DFT results

| Compound | Method | Remark | Binding energy of the free neutral atom to the sheet (positive if bound) [eV] |
|---|---|---|---|
| Se adatom on freestanding monolayer 2H-WSe2 under 2% biaxial tensile strain | rev-vdW-DF2 | not checked against measurements | 1.41 |
| interstitial sulfur embedded within a suspended 2H-phase WS2 monolayer subjected to 2% equibiaxial tension | r²SCAN+rVV10 | the same atoms are lower as another defect; not checked against measurements | -2.66 |
| free-standing monolayer phosphorene with an Pt adatom | HSE06 | not checked against measurements | 4.32 |
| free-standing single layer of 1T-SnS2 with one adsorbed gold atom | HSE06 | not checked against measurements | 1.26 |
| free-standing single layer of 1T-ZrS2 with one adsorbed zirconium atom | rev-vdW-DF2 | not checked against measurements | 6.15 |
| in-layer Pt interstitial defect in free-standing ML 2H-MoS2 | HSE06 | the same atoms are lower as another defect; not checked against measurements | -2.31 |
| S_ad on free-standing ML h-BN | HSE06 | not checked against measurements | 0.56 |
| Se_i (within the layer) in free-standing monolayer MoSSe (Janus 2H) | HSE06 | the same atoms are lower as another defect; not checked against measurements | -4.05 |
| an adatom of Cr on free-standing monolayer 2H-MoTe2 | HSE06 | the same atoms are lower as another defect; not checked against measurements | 0.69 |
| adatom of Al on free-standing pentagonal monolayer PdSe2 | r²SCAN+rVV10 | depends on the cell's size; not checked against measurements | 3.81 |
| Pd adsorbed on free-standing single-layer 2H-MoSe2 | r²SCAN+rVV10 | not checked against measurements | 2.49 |
| an adatom of O on free-standing monolayer 1T-PtSe2 | HSE06 | not checked against measurements | 3.00 |